Simulation summary

Compound, System, Theory, Remark, Result
amorphous InGaZnO4 with a low mass density of 5.53 g cm⁻³, "In atom (bonded to 6 O; 3.80 Å from the defect) at an O vacancy (charge 0; the missing O was bonded to 3 In; nearest metals In at 1.8 Å, In at 2.3 Å, In at 2.3 Å, Ga at 3.6 Å and Zn at 3.6 Å)", r²SCAN, "such values missed their lab check, which had only other elements; a learned potential made the glass", ¹¹⁵In quadrupole coupling C_Q (eQV_zz/h) -190 MHz; asymmetry parameter of the nuclear quadrupole interaction 0.54
amorphous form of In2O3, "In atom (bonded to 5 O; 3.60 Å from the defect) at interstitial H (charge -1; as a hydroxyl; nearest metals In at 2.7 Å, In at 2.8 Å, In at 2.9 Å, In at 3.0 Å and In at 3.1 Å)", r²SCAN, "such values missed their lab check, which had only other elements; a learned potential made the glass; it may ionize in a larger cell; metals trap two of the electrons, and in HSE06 such forms are almost never as stable as charge +1", ¹¹⁵In quadrupole coupling C_Q (eQV_zz/h) -197 MHz; asymmetry parameter of the nuclear quadrupole interaction 0.77
amorphous In-Ga-Zn-O (In:Ga:Zn = 4:1:1), "In atom (bonded to 6 O and 1 H; to 6 O without the defect; 2.04 Å from the defect) at interstitial H (charge -1; as H on metal; nearest metals In at 1.9 Å, In at 2.0 Å, Ga at 2.8 Å, In at 3.0 Å and In at 3.1 Å)", LAK on r2SCAN geometries, "such values missed their lab check, which had only other elements; a learned potential made the glass; usually not the lowest form at this charge; the sign means little, as η is near 1", ¹¹⁵In quadrupole coupling C_Q (eQV_zz/h) 185 MHz
"indium gallium oxide (amorphous, 3 In per 1 Ga)", "In atom (bonded to 6 O at 2.06 to 2.45 Å), melt-quench model no. 2, without defects", r2SCAN with semicore states, "such values missed their lab check, which had only other elements; a learned potential made the glass", ¹¹⁵In quadrupole coupling C_Q (eQV_zz/h) -211 MHz
amorphous In-Ga-Zn oxide (In:Ga:Zn = 2:2:1), "In atom (bonded to 6 O; 3.88 Å from the defect) at interstitial H (charge -1; as H on metal; nearest metals Ga at 1.5 Å, Ga at 2.5 Å, In at 2.6 Å, In at 3.0 Å and In at 3.1 Å)", LAK on r2SCAN geometries, "such values missed their lab check, which had only other elements; a learned potential made the glass; usually not the lowest form at this charge; includes a lasting rearrangement of the glass", ¹¹⁵In quadrupole coupling C_Q (eQV_zz/h) 197 MHz
amorphous In-Ga-Zn-O (In:Ga:Zn = 5:1:6), "In atom (bonded to 5 O at 2.04 to 2.41 Å), melt-quench model no. 3, without defects", r²SCAN, "such values missed their lab check, which had only other elements; a learned potential made the glass", ¹¹⁵In quadrupole coupling C_Q (eQV_zz/h) -346 MHz; asymmetry parameter of the nuclear quadrupole interaction 0.58
amorphous In-Ga-Zn-O (In:Ga:Zn = 2:1:1), "In atom (with a share of the trapped electrons; neighbours O at 2.07, 2.11 and 2.20 Å; nearest metal Zn at 2.63 Å; 4.41 Å from the defect) at interstitial H (charge -1; as a hydroxyl; nearest metals In at 2.5 Å, Zn at 2.6 Å, Ga at 2.6 Å, In at 2.6 Å and In at 3.0 Å)", LAK on r2SCAN geometries, "such values missed their lab check, which had only other elements; a learned potential made the glass; it may ionize in a larger cell; metals trap two of the electrons, and in HSE06 such forms are almost never as stable as charge +1; includes a lasting rearrangement of the glass; the sign means little, as η is near 1", ¹¹⁵In quadrupole coupling C_Q (eQV_zz/h) -240 MHz; asymmetry parameter of the nuclear quadrupole interaction 0.92
amorphous In-Ga-Zn-O (In:Ga:Zn = 10:1:1), "In atom (bonded to 6 O; 3.62 Å from the defect) at interstitial H (charge +1; as a hydroxyl; nearest metals Zn at 2.2 Å, In at 2.6 Å, In at 2.7 Å, In at 2.8 Å and In at 2.9 Å)", LAK on r2SCAN geometries, "such values missed their lab check, which had only other elements; a learned potential made the glass", ¹¹⁵In quadrupole coupling C_Q (eQV_zz/h) 131 MHz